Relaxed structures from a DFT study of these cases:
- bis(tert-butylimido)bis(dimethylamido)molybdenum adsorbed on amorphous HfO2 with 6.7 OH per nm²
- the reaction O-H* + Mo(NtBu)2(NMe2)2 → O-Mo(NtBu)2(NMe2)* + HNMe2 (Mo(NtBu)2(NMe2)2 = bis(tert-butylimido)bis(dimethylamido)molybdenum) on amorphous HfO2 with 6.7 OH per nm²
- the reaction O-H* + Mo(NtBu)2(NMe2)2 → O-Mo(NtBu)(NHtBu)(NMe2)2* (Mo(NtBu)2(NMe2)2 = bis(tert-butylimido)bis(dimethylamido)molybdenum) on amorphous HfO2 with 6.7 OH per nm²

They can include metastable forms and reference structures, such as a clean host or a free molecule. Learned potentials proposed many of the starting structures, and made any amorphous part.

A slab (C12H58Hf56MoN4O126), relaxed in r2SCAN+rVV10 with the first 98 atoms held:
257
Lattice="15.2472 0 0 -0.319 15.6743 0 0 0 35" pbc="T T F"
H 7.604 2.005 6
H -0.179 9.842 6
O 8.225 2.324 6.655
O 0.442 10.161 6.655
H 1.45 0.731 7.021
H 4.524 0.804 7.006
H 8.914 8.568 7.021
H 11.988 8.641 7.006
O 8.821 7.727 7.479
O 1.038 15.564 7.479
O 3.826 1.022 7.627
O 11.291 8.86 7.627
H 10.919 1.131 7.691
H 3.136 8.968 7.691
O 7.547 5.319 7.87
O -0.236 13.156 7.87
O 5.129 7.232 8.066
O 12.593 15.069 8.066
Hf 7.816 3.453 8.209
H 10.625 4.383 8.22
Hf 0.032 11.29 8.209
H 2.842 12.22 8.22
O 5.897 3.012 8.3
O 10.089 3.586 8.312
O 13.361 10.85 8.3
O 2.306 11.423 8.312
O 10.721 0.922 8.61
Hf 7.031 7.106 8.558
O 2.938 8.759 8.61
Hf 14.495 14.944 8.558
O 2.511 3.734 8.75
O 9.975 11.571 8.75
O 11.856 6.194 8.916
Hf 10.344 7.409 8.914
O 4.073 14.031 8.916
Hf 2.561 15.247 8.914
Hf 4.123 2.649 8.981
H 1.353 7.215 8.958
Hf 11.587 10.486 8.981
H 8.817 15.052 8.958
O 14.827 1.235 9.287
O 7.044 9.072 9.287
O 0.89 6.638 9.578
O 8.354 14.475 9.578
O 14.596 4.25 9.751
Hf 4.214 7.455 9.782
O 6.813 12.088 9.751
Hf 11.678 15.292 9.782
O 8.764 6.704 9.932
O 0.981 14.541 9.932
Hf 10.463 2.474 10.042
Hf 2.68 10.312 10.042
O 3.262 1.059 10.13
O 8.433 2.797 10.117
Hf 1.417 4.688 10.109
O 10.726 8.896 10.13
O 0.65 10.634 10.117
Hf 8.881 12.526 10.109
Hf 13.088 5.505 10.356
O 3.423 5.713 10.39
O 6.07 6.754 10.431
Hf 5.305 13.342 10.356
O 10.887 13.55 10.39
O 13.534 14.591 10.431
O 11.571 4.074 10.567
O 3.788 11.911 10.567
O 12.37 1.489 10.836
Hf 14.381 2.308 10.78
O 4.586 9.326 10.836
Hf 6.598 10.145 10.78
O 4.514 3.097 10.872
O 11.978 10.934 10.872
O 10.217 0.44 10.973
O 13.995 7.212 10.951
O 2.434 8.277 10.973
O 6.212 15.049 10.951
O 1.076 2.909 11.216
O 8.54 10.746 11.216
O 6.831 4.718 11.661
Hf 7.788 6.702 11.7
Hf 0.68 7.495 11.69
O 14.295 12.555 11.661
Hf 0.005 14.54 11.7
Hf 8.144 15.332 11.69
Hf 4.758 4.939 11.828
Hf 12.222 12.776 11.828
Hf 2.804 2.056 11.92
Hf 10.268 9.893 11.92
O 0.854 5.526 11.956
O 8.318 13.363 11.956
O 11.955 6.266 12.061
O 4.172 14.104 12.061
O 10.081 2.694 12.168
Hf 8.046 3.218 12.179
O 13.575 4.257 12.203
O 2.298 10.531 12.168
Hf 0.263 11.055 12.179
O 5.792 12.094 12.203
O 14.609 0.867 12.243
O 1.752 0.338 12.333
O 7.28 1.346 12.331
O 9.184 8.194 12.326
O 6.797 8.739 12.267
O 14.737 9.186 12.326
O 3.046 4.079 12.589
O 9.19 5.191 12.555
O 10.512 11.915 12.595
Hf 3.519 12.23 12.633
O 1.414 13.013 12.551
Hf 11.338 4.37 12.67
Hf 13.134 7.82 12.738
Hf 3.59 8.731 12.74
Hf 11.392 0.912 12.757
O 4.575 6.866 12.789
O 12.051 14.698 12.786
Hf 5.359 15.641 12.761
O 4.221 1.246 13.164
O 11.643 9.046 13.174
O 9.636 0.077 13.465
O 12.149 2.617 13.534
O 1.84 7.921 13.461
O 4.347 10.467 13.492
O 14.48 6.731 13.633
Hf 7.166 12.571 13.607
O 6.756 14.572 13.612
Hf 14.901 4.739 13.652
O 7.325 6.673 13.716
O 14.818 14.468 13.716
O 5.14 4.566 13.912
O 12.61 12.39 13.916
Hf 0.58 0.924 13.968
Hf 8.031 8.782 13.987
O 2.187 2.273 14.23
O 14.938 2.765 14.237
O 7.869 3.575 14.242
O 9.643 10.124 14.246
O 0.101 11.392 14.244
O 7.142 10.616 14.269
O 2.915 12.644 14.536
Hf 3.064 4.221 14.57
O 10.7 4.802 14.56
Hf 10.538 12.038 14.583
Hf 8.733 5.518 14.709
Hf 12.925 14.495 14.73
O 1.373 5.29 14.782
Hf 5.465 6.694 14.751
O 4.025 8.386 14.834
O 8.852 13.117 14.79
Hf 0.951 13.335 14.758
O 11.819 0.512 14.85
H 15.009 7.202 14.904
H 7.213 14.978 14.936
O 5.943 1.402 15.027
O 9.426 7.612 15.044
O 13.369 9.189 15
Hf 5.343 10.158 15.144
O 5.628 12.342 15.099
O 1.661 15.421 15.069
Hf 3.671 1.029 15.163
Hf 13.202 2.282 15.235
O 13.351 4.459 15.178
Hf 11.13 8.849 15.195
O 14.266 0.519 15.322
O 4.462 14.929 15.318
Hf 9.655 15.124 15.346
Hf 6.174 3.444 15.374
Hf 2.202 7.305 15.373
O 6.459 8.426 15.395
Hf 13.65 11.236 15.37
O 12.159 7.054 15.478
O 3.726 5.944 15.616
O 11.187 13.773 15.635
O 4.097 3.039 15.818
O 0.152 7.465 15.812
O 11.577 10.863 15.831
O 6.784 5.383 15.852
O 14.273 13.184 15.859
O 7.59 15.234 15.853
Hf 4.094 13.118 16.091
Hf 11.782 5.235 16.235
H 0.958 3.272 16.515
O 9.648 5.447 16.63
O 11.778 2.913 16.674
O 4.215 10.953 16.723
O 1.985 13.149 16.715
Hf 6.264 0.337 16.8
H 11.052 2.229 16.766
Hf 13.73 8.127 16.798
O 10.058 0.789 16.876
H 15.058 4.543 16.924
O 2.339 8.498 16.979
H 3.492 10.364 17.013
O 14.153 10.276 17.143
H 0.688 1.084 17.204
O 6.661 2.465 17.175
O 4.2 0.882 17.257
C 0.219 3.592 17.259
H 9.234 5.979 17.314
O 11.686 8.717 17.304
H 9.271 0.836 17.443
N 14.423 2.559 17.368
O 13.288 6.143 17.522
H 1.556 8.567 17.546
H 1.596 13.613 17.461
H 4.142 1.777 17.611
O 5.224 14.089 17.624
H 11.647 9.6 17.69
H 14.417 0.496 17.88
C 15.099 1.342 17.865
H 14.658 10.427 17.945
H 7.121 2.657 17.995
H 9.838 3.043 18.098
H 0.733 3.731 18.219
H 13.69 5.811 18.331
H 10.977 14.988 18.44
O 7.432 0.434 18.475
O 14.852 8.278 18.493
H 5.514 13.797 18.488
Mo 12.875 3.09 18.71
N 11.301 4.482 18.7
H 9.18 4.518 18.802
H 12.686 14.685 18.781
H 0.255 1.503 18.873
C 10 3.796 18.864
H 7.401 15.316 18.933
H -0.132 7.525 19.024
C 11.708 14.856 19.236
N 12.295 1.569 19.304
H 10.525 6.32 19.382
C 11.293 5.587 19.666
H 12.244 6.108 19.699
H 9.944 3.316 19.847
H 11.449 13.973 19.827
N 13.87 3.882 19.915
H 9.9 0.722 20.046
H 0.631 5.644 19.955
C 12.046 0.421 20.14
H 1.175 3.223 20.479
H 14.12 0.188 20.72
H 11.05 5.23 20.675
H 14.443 6.408 20.691
C 10.677 0.604 20.804
C -0.016 5.666 20.837
C 14.62 4.28 21.078
C 13.144 0.294 21.197
C 0.49 3.259 21.327
H 10.677 1.49 21.443
H 10.124 15.407 21.419
H 0.07 2.264 21.475
H 0.586 5.979 21.692
H 13.163 1.176 21.839
H 12.646 15.089 21.819
H 12.897 5.072 22.132
H 1.057 3.538 22.217
C 13.681 4.331 22.288
H 13.212 3.36 22.448
H 14.24 4.602 23.186

A slab (C12H58Hf56MoN4O126), relaxed in r2SCAN+rVV10 with the first 98 atoms held:
257
Lattice="15.2472 0 0 -0.319 15.6743 0 0 0 35" pbc="T T F"
H 7.604 2.005 6
H -0.179 9.842 6
O 8.225 2.324 6.655
O 0.442 10.161 6.655
H 1.45 0.731 7.021
H 4.524 0.804 7.006
H 8.914 8.568 7.021
H 11.988 8.641 7.006
O 8.821 7.727 7.479
O 1.038 15.564 7.479
O 3.826 1.022 7.627
O 11.291 8.86 7.627
H 10.919 1.131 7.691
H 3.136 8.968 7.691
O 7.547 5.319 7.87
O -0.236 13.156 7.87
O 5.129 7.232 8.066
O 12.593 15.069 8.066
Hf 7.816 3.453 8.209
H 10.625 4.383 8.22
Hf 0.032 11.29 8.209
H 2.842 12.22 8.22
O 5.897 3.012 8.3
O 10.089 3.586 8.312
O 13.361 10.85 8.3
O 2.306 11.423 8.312
O 10.721 0.922 8.61
Hf 7.031 7.106 8.558
O 2.938 8.759 8.61
Hf 14.495 14.944 8.558
O 2.511 3.734 8.75
O 9.975 11.571 8.75
O 11.856 6.194 8.916
Hf 10.344 7.409 8.914
O 4.073 14.031 8.916
Hf 2.561 15.247 8.914
Hf 4.123 2.649 8.981
H 1.353 7.215 8.958
Hf 11.587 10.486 8.981
H 8.817 15.052 8.958
O 14.827 1.235 9.287
O 7.044 9.072 9.287
O 0.89 6.638 9.578
O 8.354 14.475 9.578
O 14.596 4.25 9.751
Hf 4.214 7.455 9.782
O 6.813 12.088 9.751
Hf 11.678 15.292 9.782
O 8.764 6.704 9.932
O 0.981 14.541 9.932
Hf 10.463 2.474 10.042
Hf 2.68 10.312 10.042
O 3.262 1.059 10.13
O 8.433 2.797 10.117
Hf 1.417 4.688 10.109
O 10.726 8.896 10.13
O 0.65 10.634 10.117
Hf 8.881 12.526 10.109
Hf 13.088 5.505 10.356
O 3.423 5.713 10.39
O 6.07 6.754 10.431
Hf 5.305 13.342 10.356
O 10.887 13.55 10.39
O 13.534 14.591 10.431
O 11.571 4.074 10.567
O 3.788 11.911 10.567
O 12.37 1.489 10.836
Hf 14.381 2.308 10.78
O 4.586 9.326 10.836
Hf 6.598 10.145 10.78
O 4.514 3.097 10.872
O 11.978 10.934 10.872
O 10.217 0.44 10.973
O 13.995 7.212 10.951
O 2.434 8.277 10.973
O 6.212 15.049 10.951
O 1.076 2.909 11.216
O 8.54 10.746 11.216
O 6.831 4.718 11.661
Hf 7.788 6.702 11.7
Hf 0.68 7.495 11.69
O 14.295 12.555 11.661
Hf 0.005 14.54 11.7
Hf 8.144 15.332 11.69
Hf 4.758 4.939 11.828
Hf 12.222 12.776 11.828
Hf 2.804 2.056 11.92
Hf 10.268 9.893 11.92
O 0.854 5.526 11.956
O 8.318 13.363 11.956
O 11.955 6.266 12.061
O 4.172 14.104 12.061
O 10.081 2.694 12.168
Hf 8.046 3.218 12.179
O 13.575 4.257 12.203
O 2.298 10.531 12.168
Hf 0.263 11.055 12.179
O 5.792 12.094 12.203
O 1.735 0.349 12.34
O 14.59 0.895 12.267
O 7.281 1.347 12.332
O 9.205 8.179 12.328
O 6.818 8.719 12.25
O 14.742 9.182 12.331
O 9.198 5.186 12.548
O 1.38 13.022 12.546
O 3.044 4.085 12.588
Hf 11.305 4.392 12.632
O 10.51 11.923 12.589
Hf 3.566 12.196 12.643
Hf 11.372 0.89 12.745
O 4.58 6.875 12.792
Hf 13.144 7.804 12.757
Hf 3.599 8.757 12.776
O 12.047 14.703 12.794
Hf 5.354 15.626 12.783
O 4.23 1.266 13.154
O 11.683 9.076 13.156
O 9.629 0.074 13.472
O 12.132 2.625 13.491
O 1.847 7.926 13.474
Hf 14.947 4.732 13.609
O 14.534 6.73 13.609
O 4.362 10.468 13.572
Hf 7.167 12.562 13.616
O 6.78 14.568 13.605
O 7.343 6.645 13.716
O 14.794 14.507 13.728
O 5.147 4.567 13.911
O 12.61 12.401 13.919
Hf 0.563 0.938 13.988
Hf 8.03 8.768 13.967
O 2.177 2.281 14.215
O 7.883 3.58 14.244
O 9.654 10.111 14.197
O 14.924 2.771 14.268
O 7.145 10.602 14.272
O 0.091 11.405 14.252
O 10.694 4.8 14.533
O 2.899 12.702 14.492
Hf 3.069 4.214 14.571
Hf 10.541 12.053 14.572
Hf 8.738 5.513 14.749
Hf 5.453 6.685 14.733
Hf 0.937 13.349 14.735
O 11.806 0.543 14.84
O 1.378 5.273 14.802
O 8.844 13.098 14.812
Hf 12.926 14.529 14.755
H 14.984 7.155 14.927
O 4.024 8.366 14.875
H 7.208 14.961 14.936
O 5.97 1.421 15.009
O 13.392 9.232 15.021
Hf 3.655 1.025 15.14
Hf 13.124 2.314 15.145
O 13.408 4.496 15.1
O 9.443 7.58 15.053
O 5.645 12.367 15.119
O 1.651 15.437 15.069
Hf 11.132 8.86 15.153
O 4.471 14.95 15.203
O 12.237 7.084 15.325
O 6.469 8.374 15.339
Hf 5.407 10.148 15.286
O 14.242 0.584 15.399
Hf 6.182 3.438 15.364
Hf 2.185 7.281 15.375
Hf 13.643 11.265 15.38
Hf 9.646 15.126 15.377
O 3.723 5.931 15.62
O 11.186 13.784 15.619
O 4.102 3.036 15.81
O 0.108 7.406 15.846
O 11.557 10.866 15.82
O 6.811 5.377 15.863
O 14.258 13.211 15.861
O 7.573 15.211 15.862
Hf 4.069 13.147 16.041
Hf 11.871 5.268 16.09
H 8.613 10.214 16.397
O 4.036 11.034 16.617
O 11.985 3.105 16.718
O 9.763 5.317 16.713
O 1.957 13.173 16.689
Hf 6.255 0.359 16.78
Hf 13.71 8.153 16.803
O 10.083 0.689 16.949
H 3.33 10.451 16.943
H 11.257 2.517 16.997
O 2.286 8.454 16.993
H 7.352 12.286 17.013
H 8.097 8.654 17.058
O 4.184 0.893 17.223
O 6.642 2.48 17.181
O 14.125 10.279 17.174
O 11.643 8.707 17.251
C 8.139 9.725 17.259
H 1.562 13.673 17.408
H 9.312 0.75 17.533
H 4.128 1.802 17.543
H 9.389 5.798 17.456
H 1.492 8.525 17.545
N 6.79 10.284 17.451
O 12.986 6.23 17.628
H 11.585 9.598 17.617
O 5.089 14.18 17.608
C 6.955 11.694 17.845
H 7.122 2.647 17.995
H 4.651 5.764 18.002
H 14.6 10.461 17.989
H 7.066 5.773 18.118
H 8.773 9.906 18.135
H 5.995 12.11 18.134
O 7.353 0.424 18.489
H 13.283 5.939 18.49
H 3.746 7.201 18.508
O 14.829 8.231 18.501
H 5.035 14.162 18.565
H 1.996 10.824 18.716
H 7.643 11.783 18.697
C 4.588 6.556 18.757
N 5.825 7.323 18.77
H 7.319 15.289 18.919
C 6.987 6.466 18.964
H 7.899 7.064 19.02
H 15.089 7.448 18.99
Mo 5.983 9.238 19.069
H 3.739 12.48 19.298
N 4.409 9.891 19.465
H 4.419 6.081 19.734
H 1.789 9.354 19.677
C 2.057 10.409 19.725
H 6.895 5.892 19.896
N 7.161 9.495 20.336
C 3.465 10.592 20.302
C 3.824 12.082 20.312
H 1.327 10.923 20.356
H 9.661 10.463 20.465
H 4.847 12.226 20.667
H 9.652 8.72 20.773
H 3.142 12.638 20.959
C 9.401 9.694 21.195
H 7.778 11.916 21.321
C 7.906 9.762 21.535
H 3.285 8.952 21.701
C 3.525 10.016 21.719
H 10.003 9.854 22.092
H 4.527 10.135 22.133
C 7.559 11.155 22.072
H 7.801 7.699 22.189
H 6.5 11.215 22.325
H 2.811 10.525 22.371
C 7.556 8.69 22.574
H 6.489 8.717 22.8
H 8.143 11.375 22.969
H 8.115 8.856 23.497

A slab (C12H58Hf56MoN4O126), relaxed in r2SCAN+rVV10 with the first 98 atoms held:
257
Lattice="15.2472 0 0 -0.319 15.6743 0 0 0 35" pbc="T T F"
H 7.604 2.005 6
H -0.179 9.842 6
O 8.225 2.324 6.655
O 0.442 10.161 6.655
H 1.45 0.731 7.021
H 4.524 0.804 7.006
H 8.914 8.568 7.021
H 11.988 8.641 7.006
O 8.821 7.727 7.479
O 1.038 15.564 7.479
O 3.826 1.022 7.627
O 11.291 8.86 7.627
H 10.919 1.131 7.691
H 3.136 8.968 7.691
O 7.547 5.319 7.87
O -0.236 13.156 7.87
O 5.129 7.232 8.066
O 12.593 15.069 8.066
Hf 7.816 3.453 8.209
H 10.625 4.383 8.22
Hf 0.032 11.29 8.209
H 2.842 12.22 8.22
O 5.897 3.012 8.3
O 10.089 3.586 8.312
O 13.361 10.85 8.3
O 2.306 11.423 8.312
O 10.721 0.922 8.61
Hf 7.031 7.106 8.558
O 2.938 8.759 8.61
Hf 14.495 14.944 8.558
O 2.511 3.734 8.75
O 9.975 11.571 8.75
O 11.856 6.194 8.916
Hf 10.344 7.409 8.914
O 4.073 14.031 8.916
Hf 2.561 15.247 8.914
Hf 4.123 2.649 8.981
H 1.353 7.215 8.958
Hf 11.587 10.486 8.981
H 8.817 15.052 8.958
O 14.827 1.235 9.287
O 7.044 9.072 9.287
O 0.89 6.638 9.578
O 8.354 14.475 9.578
O 14.596 4.25 9.751
Hf 4.214 7.455 9.782
O 6.813 12.088 9.751
Hf 11.678 15.292 9.782
O 8.764 6.704 9.932
O 0.981 14.541 9.932
Hf 10.463 2.474 10.042
Hf 2.68 10.312 10.042
O 3.262 1.059 10.13
O 8.433 2.797 10.117
Hf 1.417 4.688 10.109
O 10.726 8.896 10.13
O 0.65 10.634 10.117
Hf 8.881 12.526 10.109
Hf 13.088 5.505 10.356
O 3.423 5.713 10.39
O 6.07 6.754 10.431
Hf 5.305 13.342 10.356
O 10.887 13.55 10.39
O 13.534 14.591 10.431
O 11.571 4.074 10.567
O 3.788 11.911 10.567
O 12.37 1.489 10.836
Hf 14.381 2.308 10.78
O 4.586 9.326 10.836
Hf 6.598 10.145 10.78
O 4.514 3.097 10.872
O 11.978 10.934 10.872
O 10.217 0.44 10.973
O 13.995 7.212 10.951
O 2.434 8.277 10.973
O 6.212 15.049 10.951
O 1.076 2.909 11.216
O 8.54 10.746 11.216
O 6.831 4.718 11.661
Hf 7.788 6.702 11.7
Hf 0.68 7.495 11.69
O 14.295 12.555 11.661
Hf 0.005 14.54 11.7
Hf 8.144 15.332 11.69
Hf 4.758 4.939 11.828
Hf 12.222 12.776 11.828
Hf 2.804 2.056 11.92
Hf 10.268 9.893 11.92
O 0.854 5.526 11.956
O 8.318 13.363 11.956
O 11.955 6.266 12.061
O 4.172 14.104 12.061
O 10.081 2.694 12.168
Hf 8.046 3.218 12.179
O 13.575 4.257 12.203
O 2.298 10.531 12.168
Hf 0.263 11.055 12.179
O 5.792 12.094 12.203
O 6.826 8.703 12.241
O 1.721 0.357 12.327
O 14.581 0.902 12.266
O 7.272 1.35 12.329
O 9.216 8.175 12.334
O 14.744 9.183 12.331
O 3.047 4.078 12.595
Hf 11.302 4.392 12.634
O 9.198 5.177 12.552
O 10.509 11.916 12.589
O 1.406 13.028 12.555
Hf 11.373 0.893 12.74
Hf 3.558 12.206 12.672
Hf 5.35 15.653 12.738
O 4.587 6.861 12.787
Hf 13.143 7.804 12.761
Hf 3.607 8.748 12.757
O 12.041 14.704 12.789
O 4.185 1.214 13.177
O 11.686 9.083 13.163
O 9.624 0.082 13.461
O 12.131 2.629 13.491
O 1.851 7.913 13.465
O 4.366 10.45 13.532
Hf 14.949 4.735 13.605
O 14.539 6.735 13.612
O 6.698 14.577 13.649
O 7.352 6.628 13.717
Hf 7.11 12.58 13.66
O 14.789 14.51 13.716
O 5.144 4.554 13.913
O 12.604 12.4 13.91
Hf 0.565 0.945 13.987
Hf 8.042 8.761 13.966
O 2.177 2.287 14.243
O 7.884 3.554 14.24
O 9.65 10.109 14.228
O 7.156 10.603 14.237
O 0.085 11.411 14.242
O 14.924 2.779 14.27
O 10.693 4.795 14.54
Hf 3.07 4.203 14.583
Hf 10.526 12.057 14.569
O 2.919 12.643 14.559
Hf 5.458 6.66 14.73
Hf 0.953 13.353 14.708
O 11.804 0.549 14.835
O 1.385 5.28 14.792
Hf 8.733 5.499 14.759
O 8.837 13.134 14.787
Hf 12.932 14.529 14.751
H 14.994 7.14 14.936
O 4.034 8.349 14.851
H 7.236 15.077 14.93
O 5.897 1.353 15.022
O 13.406 9.239 15.027
O 1.638 15.449 15.047
Hf 13.126 2.322 15.143
O 13.409 4.505 15.096
O 9.441 7.582 15.07
Hf 3.66 1.013 15.196
Hf 11.134 8.867 15.161
Hf 5.416 10.121 15.236
O 5.564 12.293 15.164
O 12.242 7.091 15.312
Hf 2.19 7.289 15.349
O 6.481 8.356 15.318
O 14.24 0.59 15.394
Hf 6.18 3.396 15.353
Hf 13.637 11.281 15.373
Hf 9.672 15.137 15.37
O 4.361 14.893 15.485
O 3.721 5.936 15.634
O 11.194 13.777 15.612
O 4.11 3.03 15.832
O 11.559 10.874 15.816
O 7.631 15.343 15.836
O 6.808 5.34 15.86
O 0.123 7.397 15.854
O 14.246 13.22 15.851
Hf 11.878 5.282 16.088
Hf 4 13.064 16.246
H 8.426 11.073 16.508
O 1.863 13.268 16.629
O 12.004 3.117 16.727
O 9.768 5.323 16.722
O 3.992 10.764 16.669
Hf 6.246 0.275 16.812
Hf 13.727 8.175 16.8
H 3.268 10.081 16.773
O 2.272 8.63 16.875
H 7.301 12.359 16.939
O 10.172 0.633 17.001
H 11.288 2.524 17.023
O 6.732 2.446 17.135
H 8.131 8.884 17.206
O 14.121 10.303 17.175
O 4.211 0.887 17.306
O 11.661 8.715 17.254
C 7.698 11.399 17.262
H 1.442 13.78 17.323
H 9.401 5.846 17.44
H 1.485 8.679 17.443
N 6.641 10.382 17.371
O 5.551 13.94 17.464
H 9.414 0.625 17.599
O 13.006 6.251 17.622
H 11.6 9.608 17.614
H 4.164 1.766 17.698
H 7.214 2.805 17.881
H 6.602 8.318 17.879
C 7.298 9.153 17.866
H 14.58 10.496 17.996
H 2.067 10.936 18.161
H 8.223 11.524 18.217
H 5.986 13.761 18.305
H 3.518 7.149 18.446
H 13.303 5.957 18.483
O 14.893 8.273 18.475
O 7.129 0.22 18.632
Mo 5.112 10.94 18.721
N 3.56 12.367 18.7
H 5.218 6.862 18.845
H -0.064 7.483 18.936
H 7.7 9.306 18.876
C 2.256 11.7 18.91
H 1.441 12.43 18.861
H 7.398 0.942 19.198
C 4.227 7.036 19.267
N 4.479 9.426 19.289
H 2.839 14.235 19.368
C 3.595 13.488 19.649
H 4.558 13.987 19.662
H 3.953 6.166 19.868
H 2.219 11.238 19.902
N 6.123 11.671 19.943
H 8.279 13.286 19.906
H 2.071 8.596 19.983
C 4.214 8.296 20.144
H 8.624 10.857 20.524
H 6.9 14.182 20.535
H 3.362 13.149 20.666
H 6.269 8.077 20.792
C 2.825 8.482 20.764
C 7.618 13.394 20.768
C 6.912 12.071 21.08
C 5.279 8.195 21.236
H 2.572 7.615 21.378
H 2.806 9.371 21.398
C 7.954 10.984 21.375
H 7.47 10.031 21.584
H 8.218 13.712 21.623
H 5.08 7.334 21.877
H 5.28 9.095 21.853
H 5.261 13.04 22.101
H 8.552 11.273 22.242
C 5.983 12.245 22.288
H 5.44 11.322 22.491
H 6.568 12.51 23.171
